Computed values

We ran TM on Sn7LiSe8 in Fmmm (two dopants in close proximity) and found that its calculated occupied-unoccupied gap is 0.000 eV.